First-principles data

monoclinic Li₄B₂O₅ (No. 15) by r²SCAN+rVV10 => calculated band gap Eg 5.57 eV
orthorhombic CeFe₂Al₁₀ (No. 63) by r2SCAN => G 80 GPa, elastic modulus 188 GPa
hexagonal FeCo₃Ni₃ (No. 176), (21-31) facet by r2SCAN => specific surface energy 2.51 J m-2
orthorhombic MgBe₂Se₃ (No. 36) by r²SCAN+rVV10 => magnetization M 0.00 μB/atom